crystal & symmetry & case & method & largest lasting magnetic moment of any d shell in the paramagnetic regime [μB] & maximum instantaneous local moment of a d shell [μB] \\
\hline
orthorhombic Cu$_{2}$MnGeS$_{4}$ & - & neutral v$_\text{Ge}$ center, supercell size: 32 atoms & PBEsol+DMFT & 4.635 & 4.679 \\
ZrNi$_{2}$Si$_{2}$ & I4/mmm, no. 139 & - & PBEsol+DMFT & 0.060 & 0.966 \\